{"compound": "3R-MoS2", "system": "point defect I_S, lattice site of multiplicity 3 and Wyckoff letter a, bonded to 3 Mo, bond lengths averaging 2.40 Å", "method": "DD-RSH-CAM", "remark": "this method missed its lab check on levels", "zero-phonon line for hole capture in charge state 0 [eV]": 0.91, "lattice relaxation energy for hole capture by the 0 charge state [eV]": 0.10, "mean phonon energy ħω for hole capture at q = 0 [meV]": 30, "HR factor S, lower limit (h⁺ capture, charge state 0)": 3.4, "ΔEb (classical, nonradiative hole capture, q = 0) [eV]": 1.57, "luminescence band maximum for radiative capture of a hole by the defect with charge 0 [eV]": 0.80}
{"compound": "cubic BAs", "space_group": "F-43m, no. 216", "system": "point defect Pd_B", "method": "DD-RSH-CAM", "zero-phonon line for hole capture in charge state -1 [eV]": 1.18}
{"compound": "cubic Zn4SeS3", "space_group": "P-43m, no. 215", "system": "point defect Pt_Zn, ordered phase of the alloy", "method": "DD-RSH-CAM", "zero-phonon line for hole capture in charge state -1 [eV]": 2.16, "lattice relaxation energy for hole capture by the -1 charge state [eV]": 0.67, "mean phonon energy ħω for hole capture at q = -1 [meV]": 19, "HR factor S, lower limit (h⁺ capture, charge state -1)": 35.9, "ΔEb (classical, nonradiative hole capture, q = -1) [eV]": 0.82, "luminescence band maximum for radiative capture of a hole by the defect with charge -1 [eV]": 1.49}
{"compound": "tetragonal GaAlSb2", "space_group": "P-4m2, no. 115", "system": "point defect Fe_i, ordered phase of the alloy", "method": "r2SCAN+rVV10 with HSE06 band edges", "remark": "a lower state may be missing", "zero-phonon line for hole capture in charge state 0 [eV]": 0.81, "lattice relaxation energy for hole capture by the 0 charge state [eV]": 0.17, "mean phonon energy ħω for hole capture at q = 0 [meV]": 24, "HR factor S, lower limit (h⁺ capture, charge state 0)": 7.2, "ΔEb (classical, nonradiative hole capture, q = 0) [eV]": 0.60, "PL band width W(300 K) for hole capture by the 0 state [eV]": 0.23}
{"compound": "α-quartz SiO2", "space_group": "P3221", "system": "interstitial P", "method": "DD-RSH-CAM", "remark": "a lower state may be missing; this method missed its lab check on levels", "E_ZPL (electron capture, initial charge +1) [eV]": 5.58, "Franck–Condon relaxation energy on electron trapping by the +1 charge state [eV]": 3.28, "average phonon energy for electron capture in charge state +1 [meV]": 66, "classical electron capture barrier ΔEb (initial charge +1) [eV]": 0.40, "PL peak position for radiative electron capture by the +1 charge state [eV]": 2.29, "emission FWHM at 300 K for electron capture in charge state +1 [eV]": 1.18}
{"compound": "Si2CN4", "space_group": "Aea2", "system": "Ir on Si's site", "method": "DD-RSH-CAM", "E_ZPL (electron capture, initial charge 0) [eV]": 4.10, "Franck–Condon relaxation energy on electron trapping by the 0 charge state [eV]": 0.95, "average phonon energy for electron capture in charge state 0 [meV]": 107, "classical electron capture barrier ΔEb (initial charge 0) [eV]": 2.60, "PL peak position for radiative electron capture by the 0 charge state [eV]": 3.15, "emission FWHM at 300 K for electron capture in charge state 0 [eV]": 0.76}
{"compound": "zincblende ZnS", "space_group": "F-43m, no. 216", "system": "point defect Fe_Zn", "method": "r2SCAN with HSE06 band edges", "remark": "this method missed its lab check on levels", "E_ZPL (electron capture, initial charge +1) [eV]": 2.30, "Franck–Condon relaxation energy on electron trapping by the +1 charge state [eV]": 0.27, "average phonon energy for electron capture in charge state +1 [meV]": 31, "Huang–Rhys factor (lower bound) for electron capture in the +1 charge state": 8.9, "classical electron capture barrier ΔEb (initial charge +1) [eV]": 3.76, "emission FWHM at 300 K for electron capture in charge state +1 [eV]": 0.30}
{"compound": "4H-SiC", "system": "substitutional vanadium on the carbon site, lattice site of multiplicity 2 and Wyckoff letter a, bonded to 4 Si, bond lengths averaging 1.89 Å", "method": "HSE06", "remark": "this method missed its lab check on levels", "zero-phonon line for hole capture in charge state 0 [eV]": 1.81, "lattice relaxation energy for hole capture by the 0 charge state [eV]": 0.31, "mean phonon energy ħω for hole capture at q = 0 [meV]": 81, "HR factor S, lower limit (h⁺ capture, charge state 0)": 3.8, "ΔEb (classical, nonradiative hole capture, q = 0) [eV]": 1.84, "luminescence band maximum for radiative capture of a hole by the defect with charge 0 [eV]": 1.51}
{"compound": "cubic Ga3AlP4", "space_group": "P-43m, no. 215", "system": "point defect As_Ga, ordered phase of the alloy", "method": "DD-RSH-CAM", "zero-phonon line for hole capture in charge state 0 [eV]": 1.36, "lattice relaxation energy for hole capture by the 0 charge state [eV]": 0.17, "mean phonon energy ħω for hole capture at q = 0 [meV]": 40, "HR factor S, lower limit (h⁺ capture, charge state 0)": 4.3, "ΔEb (classical, nonradiative hole capture, q = 0) [eV]": 2.05, "luminescence band maximum for radiative capture of a hole by the defect with charge 0 [eV]": 1.19}
{"compound": "tetragonal MgZnSe2", "space_group": "P-4m2, no. 115", "system": "point defect Bi_Zn, ordered phase of the alloy", "method": "HSE06", "zero-phonon line for hole capture in charge state 0 [eV]": 2.24, "lattice relaxation energy for hole capture by the 0 charge state [eV]": 0.76, "mean phonon energy ħω for hole capture at q = 0 [meV]": 17, "HR factor S, lower limit (h⁺ capture, charge state 0)": 43.3, "ΔEb (classical, nonradiative hole capture, q = 0) [eV]": 0.73, "luminescence band maximum for radiative capture of a hole by the defect with charge 0 [eV]": 1.48}
{"compound": "zincblende GeSi", "system": "point defect Ce_Si", "method": "r2SCAN with HSE06 band edges", "remark": "not converged with the cell's size; a charge may not be stable; not checked against measurements", "zero-phonon line for hole capture in charge state -1 [eV]": 0.57}
{"compound": "Y3Al5O12 garnet", "system": "point defect Ag_Y", "method": "HSE06", "E_ZPL (electron capture, initial charge -1) [eV]": 3.50, "Franck–Condon relaxation energy on electron trapping by the -1 charge state [eV]": 1.21, "average phonon energy for electron capture in charge state -1 [meV]": 63, "Huang–Rhys factor (lower bound) for electron capture in the -1 charge state": 19.2, "classical electron capture barrier ΔEb (initial charge -1) [eV]": 1.08, "PL peak position for radiative electron capture by the -1 charge state [eV]": 2.29}
{"compound": "normal spinel MgAl2O4", "system": "point defect Co_i", "method": "r2SCAN with HSE06 band edges", "remark": "a lower state may be missing", "zero-phonon line for hole capture in charge state +1 [eV]": 3.81, "lattice relaxation energy for hole capture by the +1 charge state [eV]": 1.19, "mean phonon energy ħω for hole capture at q = +1 [meV]": 84, "HR factor S, lower limit (h⁺ capture, charge state +1)": 14.2, "ΔEb (classical, nonradiative hole capture, q = +1) [eV]": 1.44, "PL band width W(300 K) for hole capture by the +1 state [eV]": 0.78}